Calculated properties

When the removal of one surface atom as Ru(g) on initially bare Ru(10-10), after adsorbing 6.5 I per nm² (0.92 nm² cell) is calculated with rev-vdW-DF2//r2SCAN+rVV10 (remark: not checked against measurements; an upper bound; its electronic state is in doubt; r2SCAN+rVV10's magnetism here may be an artefact), the removal energy (at the easiest site found, with any ligands taken from the surface) is 8.01 eV.
When substitutional Sn on the Ga site paired with H at an interstitial site in wurtzite GaN (N↑ − N↓ equivalent to 1 μB at q = +1 and 0 μB at q = 0, higher-lying local minimum at q = +1) is calculated with HISS (remark: one charge is never the lowest (negative U); such values missed their lab check), the vertical emission energy if radiative (electron capture at charge +1) is 1.30 eV, the vertical photoionization energy (electron release from charge 0) is 3.51 eV, the vertical emission energy if radiative (hole capture at charge 0) is 0.55 eV and the vertical photoionization energy (hole release from charge +1) is 2.76 eV.
When hydrogen interstitial (H_i) in amorphous Ga-Zn oxide with Ga:Zn = 1:1 (162-atom model no. 7, E_F = E_CBM, chemical potential from ½H2) is calculated with HISS (remark: a learned potential made the glass; the activation energy is too high, to judge by measurements), the lowest formation energy plus long-range migration barrier (charge +1) is 1.22 eV.
We ran harmonic transition-state theory on rev-vdW-DF2 on RhCl(PF3)2(a) → Rh(PF3)2(a) + Cl(a) on the Rh(211) surface with a preadsorbed aluminum density of 5.6 atoms/nm² (supercell area of 1.78 nm²) (remark: this method missed its lab check on clean surfaces' barriers; may be too fast, as any rise to the separated fragments isn't counted) and found that its log10 of the reaction probability per collision from the gas (300 °C) is 0.0.
When the reaction CCl4(g) → CCl3* + Cl* (dissociative adsorption; CCl3 goes to the As atom and Cl to the In atom) at a threefold atom at the trench's edge and the dimer atom that it bears (bare In and bare As) on clean (001) surface of InAs in the β2(2×4) structure (2.96 nm² supercell) is calculated with HSE06-D3(BJ)//r2SCAN+rVV10 (remark: not checked against measurements), the adsorption energy before reaction (negative if bound) is -0.64 eV and the reaction energy (from the separated reactants to the product) is -2.35 eV.
When F at the Σ7 (321)[-111] symmetric tilt grain boundary in fcc Ir (substituting for Ir, 1.21 solute atoms per nm²) is calculated with LAK + Landauer transport (remark: the same calculation in r2SCAN missed its lab check on pure metals' clean boundaries; may not be converged), the specific resistance added to the clean boundary's is 0.006 fΩ m², the specific resistance is 0.823 fΩ m², the mean electron reflection probability is 61.8 % and the Landauer conductance per area is 0.7518 ×10¹⁵ S/m².
We ran r2SCAN+rVV10 on the band of the rock of CH3 bonded to Si (the higher in wavenumber of 2 such; 3 modes per cell) at the reacting site after the step Si-H* + SiMe3(NMe2) → Si-SiMe3* + HNMe2 on H-terminated Si(111) (one H per surface Si atom) (1.2 nm² surface cell) (remark: the product may have lower forms) and found that its harmonic wavenumber of the band's lowest mode is 847 cm-1 and its harmonic wavenumber of the band's highest mode is 851 cm-1.
When reacted Ti(NMe2)4 (turned into C8H25N4Ti (with H from the slab, on O)) on β-Si3N4(0001) slab terminated by 6.0 OH and 6.0 NH per square nanometer of surface (adsorbate coverage of 0.67 per nm²) is calculated with r2SCAN on r2SCAN+rVV10 geometries (remark: the surface is metastable, as it has a lower form; other products may be lower), the shift of the vacuum level by the adsorbate (relative to the adsorbate-free surface) is -0.81 eV.
We ran DD-r2SCAN + one-dimensional multiphonon theory with HSE06 coupling on a vacancy of Hf next to interstitial H in monoclinic HfO2 [P21/c] (net spin 0 μB at charge -1 and 1 μB at charge -2, in a metastable form at charge -2) (remark: one charge is never the lowest (negative U); the carrier changes its orbital on the way; one vibration describes it poorly; the host also self-traps holes; other routes probably dominate; such values missed their lab check badly, and real capture can be far faster) and found that its direct multiphonon capture cross-section at 300 K (hole capture at charge -2) is 9.9e-21 cm².
When an O atom (of a hydroxyl; neighbours Zn at 1.97 Å (which has 4 O), Zn at 2.07 Å (4 O), Zn at 2.08 Å (4 O); H at 0.973 Å; 0.97 Å from the defect) at interstitial H (charge +1; as a hydroxyl; nearest metals Zn at 2.5 Å, Zn at 2.5 Å, Zn at 2.5 Å, Zn at 2.8 Å and Zn at 2.8 Å) in amorphous GaZnO_x (Ga/Zn = 1/2) is calculated with LAK with a full core hole on r2SCAN geometries (remark: such values missed their lab check; a learned potential made the glass), the shift of the onset of the O K-edge absorption (relative to the same atom without the defect) is 2.52 eV and the shift of the centroid of the O K-edge absorption (relative to the same atom without the defect) is 0.77 eV.
We ran r2SCAN meta-GGA on the P21/c monoclinic phase of ZrO2 with Sc dopants on 12.5% of cation sites and Mo co-dopants on 6.25% (fully relaxed, single Zr26Sc4Mo2O64 SQS) (remark: not checked against measurements) and found that its shortest edge of the pseudocubic cell is 5.129 Å, its middle edge of the pseudocubic cell is 5.204 Å and its longest edge of the pseudocubic cell is 5.309 Å.
We ran a mean-field microkinetic model on optB88-vdW//rev-vdW-DF2 (worse than guessing on published processes) on Mo growth on Mo(111) by thermal ALD, half-cycle A: MoO2I2, half-cycle B: Al(CH3)3 (doses: 10 Pa for 2 s then 100 Pa for 10 s, with 5 s purges) (remark: this model missed its lab check; a real surface may go on oxidising; saturation is unsure, as dense layers rebuild the surface; no growth of Mo, with solid C favoured; that may be false, as this functional puts deposition too far uphill) and found that its net Mo growth per cycle (100 °C) is 0.00 atoms/nm².
We ran HSE06 on r2SCAN geometries on an O atom (bonded to 3 In and 1 Ga; to 3 In without the defect; 3.74 Å from the defect) at an O vacancy holding one H (charge +1; as H on metal; the missing O was bonded to 2 In and 2 Ga; nearest metals In at 1.9 Å, Ga at 2.0 Å, In at 2.1 Å, Ga at 2.9 Å and Ga at 3.6 Å) in amorphous In-Ga oxide (In:Ga = 2:1) (remark: such values missed their lab check; a learned potential made the glass; includes a lasting rearrangement of the glass) and found that its quadrupole coupling C_Q of ¹⁷O is 1.77 MHz.
When hexagonal BeO [P6_3mc, No. 186] (wurtzite phase, under uniaxial tensile stress in the [0001] direction) is calculated with RPBE (remark: the same calculation in r2SCAN missed its lab check), the ideal tensile strength (first peak of the true stress) is 25.8 GPa.
When a Zn atom (bonded to 4 O; to 5 O without the defect; 2.72 Å from the defect) at an O vacancy with one H 3.5 Å away (charge -1; as H on metal; the missing O was bonded to 1 In and 3 Zn; the metals nearest to the vacant site are In at 1.6 Å, Zn at 1.9 Å, Zn at 2.6 Å, Zn at 2.6 Å and Zn at 3.0 Å) in amorphous InZnO_x (In/Zn = 1/5) is calculated with r2SCAN meta-GGA (remark: such values missed their lab check; a learned potential made the glass; metals trap two of the electrons, and in HSE06 such forms are almost never as stable as charge +1; includes a lasting rearrangement of the glass), the quadrupole coupling C_Q of ⁶⁷Zn is -21.1 MHz and the field-gradient asymmetry η is 0.65.
We ran LAK ΔSCF on r2SCAN geometries on a Ga atom (neighbours O at 1.81, 1.86 and 1.87 Å; H at 1.63 Å; nearest metal Ga at 2.95 Å; 1.63 Å from the defect) at an O vacancy holding one H (charge +1; as H on metal; the missing O was bonded to 3 Ga and 1 Zn; nearest metals Ga at 1.8 Å, Ga at 2.0 Å, Ga at 2.4 Å, Zn at 2.6 Å and Ga at 3.6 Å) in amorphous oxide with a metal composition of In:Ga:Zn = 1:4:1 (remark: not checked against measurements; a learned potential made the glass; without the cell's charged background, about 0.2 eV higher per unit of positive charge) and found that its core-level Ga 2p binding-energy shift (relative to its element's mean in the defect-free film) is 0.03 eV.